Computed values

neutral Si–Ge bond hydrolysis in Si(OH)3–GeH3 (SiGe cluster model) in water, associative route in pure H₂O, 3 explicit waters in addition to the reactants by ωB97M-V/SMD//B3LYP-D4 (remark: this method missed its lab check) => relative electronic energy of the pre-reactive complex (separated reactants set to zero) -40.1 kJ mol⁻¹, TS1 electronic energy relative to the free reactants (Si-O bond forms) -1.6 kJ mol⁻¹, electronic energy of INT1 (adduct) relative to the isolated reactants -3.5 kJ mol⁻¹, electronic energy of TS2 (Si-Ge bond cleavage and H transfer) relative to the separated reactants 24.1 kJ mol⁻¹, electronic energy of the bond-cleaved second intermediate (new substituent at the center) measured from the reactants at infinite separation -1.7 kJ mol⁻¹, E_elec(TS3, H transfer) − ΣE_elec(isolated reactants) 1.9 kJ mol⁻¹
V-O bond breaking by H3PO4(aq) in V2O5 modeled as a VO(OH)2-OVO(OH)2 cluster, 1 M etchant, 3 more waters treated explicitly, bond from the metal to the incoming group forms first by ωB97M-V/SMD//B3LYP-D4 (remark: this method missed its lab check; includes the metal's uptake of water; the metal may hold too few waters; forms with a further bridge, which can be much lower, were left out) => relative electronic energy of the pre-reactive complex (separated reactants set to zero) -45.2 kJ mol⁻¹, TS1 electronic energy relative to the free reactants (V-O bond forms) -34.4 kJ mol⁻¹, relative electronic energy of IM1 with the bond uncleaved and a new non-water group on the metal center (separated reactants as zero) -72.0 kJ mol⁻¹, electronic energy ΔE of the second TS (transfer of H) measured from the separated reactants -38.0 kJ mol⁻¹, relative electronic energy of intermediate 2 with the bond uncleaved and a new ligand other than water at the metal center (separated reactants = 0) -54.9 kJ mol⁻¹, electronic energy of the third transition state (V–O bond breaking) with respect to the separated reactants -29.2 kJ mol⁻¹
the aqueous cleavage of the Si-O bond of Si(OSi(OH)3)(OH)2-OSi(OH)3 (a cluster model of SiO2) by OH⁻, 3 further explicit waters, etchant at 1 mol/L, associative path by ωB97M-V/SMD//B3LYP-D4 (remark: this method missed its lab check) => relative electronic energy of the pre-reactive complex (separated reactants set to zero) -128.5 kJ mol⁻¹, Eel(TS1) − Eel(separated reactants) for Si–O bond formation with H transfer -80.3 kJ mol⁻¹, ΔE_elec of the intermediate (adduct) vs. separated reactants -109.6 kJ mol⁻¹, electronic energy of TS2 (Si-O bond cleavage) relative to the separated reactants -87.1 kJ mol⁻¹, electronic energy of the post-reaction complex with respect to the separated reactants -111.1 kJ mol⁻¹
rupture of the Si–N bond of SiF3-N(SiH3)2 (a molecular model of silicon nitride) by a water molecule aided by the H2PO4⁻ anion under aqueous conditions, associative attack at 1 molar etchant, with 3 more water molecules included explicitly by ωB97M-V/SMD//B3LYP-D4 (remark: this method missed its lab check) => relative electronic energy of the pre-reactive complex (separated reactants set to zero) -30.4 kJ mol⁻¹, Eel(TS1) − Eel(separated reactants) for Si–O bond formation with H transfer -29.6 kJ mol⁻¹, electronic energy of INT1 (adduct) relative to the isolated reactants -83.1 kJ mol⁻¹, TS2 electronic energy referenced to the free reactants (Si-O bond-forming step) -56.0 kJ mol⁻¹, electronic energy of the adduct intermediate IM2 with respect to the separated reactants -75.0 kJ mol⁻¹, electronic energy of TS3 (Si–O bond cleavage and H transfer) relative to separated reactants -44.0 kJ mol⁻¹
Si-O hydrolysis step in acidic wet etching of SiO2 (modeled by the Si(OSiH3)(OH)F-OSiH3 cluster) with aqueous H3O⁺, associative attack at 1 molar etchant, with 3 more water molecules included explicitly by ωB97M-V/SMD//B3LYP-D4 (remark: this method missed its lab check; probably too high, as the hydronium must stay beside the bond) => relative electronic energy of the pre-reactive complex (separated reactants set to zero) -31.1 kJ mol⁻¹, TS1 electronic energy relative to the free reactants (Si-O bond forms) -9.6 kJ mol⁻¹, electronic energy of INT1 (adduct) relative to the isolated reactants -18.9 kJ mol⁻¹, ΔE(TS2, 2 H transfers) relative to separated reactants 9.2 kJ mol⁻¹, electronic energy of the adduct intermediate IM2 with respect to the separated reactants -1.5 kJ mol⁻¹, electronic energy of the third transition state (Si–O bond breaking) with respect to the separated reactants 0.5 kJ mol⁻¹
aqueous Si(NH2)2(OH)-OSiH3 + H3PO4 reaction (Si–O cleavage, silicon oxynitride cluster model), associative attack at 1 molar etchant, with 3 more water molecules included explicitly by ωB97M-V/SMD//B3LYP-D4 (remark: this method missed its lab check) => relative electronic energy of the pre-reactive complex (separated reactants set to zero) -82.2 kJ mol⁻¹, relative electronic energy of TS1 (Si–O formation and 3 H transfers, separated reactants taken as zero) -68.0 kJ mol⁻¹, electronic energy of INT1 (adduct) relative to the isolated reactants -116.7 kJ mol⁻¹, ΔE(TS2, 2 H transfers) relative to separated reactants -84.9 kJ mol⁻¹, electronic energy of the adduct intermediate IM2 with respect to the separated reactants -146.9 kJ mol⁻¹, electronic energy change from the separated reactants to the third transition state, in which a new Si–O bond is formed -119.8 kJ mol⁻¹
aqueous cleavage of the Si-C bond of Si(OH)3-CH2Cl (a cluster model of a low-k film, as made or after a plasma) by F⁻, associative attack at 1 molar etchant, with 3 more water molecules included explicitly by ωB97M-V/SMD//B3LYP-D4 (remark: this method missed its lab check) => relative electronic energy of the pre-reactive complex (separated reactants set to zero) -64.0 kJ mol⁻¹, TS1 electronic energy relative to the free reactants (Si-F bond forms) -37.6 kJ mol⁻¹, ΔE_elec of the intermediate (adduct) vs. separated reactants -48.0 kJ mol⁻¹, electronic energy of TS2 (Si-C bond cleavage and H transfer) relative to the separated reactants 57.0 kJ mol⁻¹, electronic energy of the post-reaction complex with respect to the separated reactants -136.4 kJ mol⁻¹
aqueous cleavage of the Si-O bond of SiH(SiH3)2-OH (a cluster model of silicon) by HF2⁻, associative attack at 1 molar etchant, with 3 more water molecules included explicitly by ωB97M-V/SMD//B3LYP-D4 (remark: this method missed its lab check) => relative electronic energy of the pre-reactive complex (separated reactants set to zero) -37.5 kJ mol⁻¹, relative electronic energy of TS1 (Si–F formation and 2 H transfers, separated reactants taken as zero) -11.8 kJ mol⁻¹, ΔE_elec of the intermediate (adduct) vs. separated reactants -26.7 kJ mol⁻¹, TS2 electronic energy referenced to the free reactants (Si-O bond-breaking step involving 2 H transfers) -5.2 kJ mol⁻¹, electronic energy of the post-reaction complex with respect to the separated reactants -70.3 kJ mol⁻¹